Simulation summary

At the HSE06 level, monoclinic WInSrBaO6 (C2/c, #15) shows a calculated energy band gap of 1.6 eV. According to HSE06, triclinic ReClF3 (P-1, #2) has a calculated energy band gap of 2.5 eV. At the HSE06 level, monoclinic tetrasodium uranyl tricarbonate (Cc, #9) shows a calculated energy band gap of 4.2 eV. At the HSE06 level, monoclinic TlCs5Cl6 (C2/m, #12) shows a calculated energy band gap of 5.7 eV. According to HSE06, tetragonal AmLiCl4 (I4_1/a, #88) has a calculated energy band gap of 2.9 eV. According to HSE06, monoclinic CoZnSi2O6 (C2/c, #15) has a calculated energy band gap of 4.6 eV. At the HSE06 level, tetragonal caesium lead bromide (P4/mbm, #127) shows a calculated energy band gap of 2.4 eV. At the HSE06 level, cubic Cd4B6O13 (I-43m, #217) shows a calculated energy band gap of 4.2 eV. According to r2SCAN+rVV10, rhombohedral NpTlNa2Cl6 (R3, #146) has a calculated energy band gap of 1.9 eV. According to HSE06, hexagonal ordered Y2CTe0.5S0.5 (P-6m2, #187) has a calculated energy band gap of 0.0 eV. At the r²SCAN level, cubic NiCaSi (P2_13, #198) shows a calculated energy band gap of 0.0 eV. At the r2SCAN+rVV10 level, CsCuRhBr6 (C2) shows a calculated energy band gap of 0.4 eV.